{"formula": "CsInBr3", "sg": "P-1", "case": "(010) surface, 22.5 Å film", "xc": "HSE06", "theoretical bandgap energy [eV]": 3.7}
{"formula": "TiFe4In", "sg": "F-43m", "case": "W substituting for Ti, substituted fraction x = 1/4", "xc": "r2SCAN", "remark": "doubtful", "DOS within ~0.4 eV of E_F [states/eV per atom]": 0.732, "near-E_F spin polarization [%]": -22.09, "M_tot per cell [μ_B]": 31.78, "largest local spin magnetic moment μ_spin [μ_B]": 2.483}
{"formula": "Sr2Pd6BSi", "sg": "R-3m", "xc": "r2SCAN", "lattice parameter along the a axis [Å]": 5.919, "c [Å]": 17.89}
{"formula": "Ti3Cr2N5(001)", "sg": "Immm", "case": "film thickness 14.6 Å", "xc": "r2SCAN", "surface energy γ [J/m^2]": 2.8}
{"formula": "In5P4Sb", "sg": "Cm", "xc": "r2SCAN", "remark": "doubtful", "direction-averaged hole mass m_h (harmonic mean) [m0]": 0.118}
{"formula": "Yb5Sn3", "sg": "I4/mcm", "case": "neutral C interstitial, 32-site supercell, μ_Sn at the Sn-rich limit", "xc": "PBEsol", "remark": "doubtful: it relaxed to a cell whose proportions differ from the given one's by over 8%", "E_f [eV]": 0.9}
{"formula": "Zr2Rh2Au", "sg": "P4/mbm", "xc": "r2SCAN+SOC", "E_form [eV/atom]": -0.8}
{"formula": "Hf4PdGa", "sg": "P4/mcc", "case": "Pt substituting for Pd, 1 in 4", "xc": "r2SCAN", "ΔE_sub [eV]": -1.0}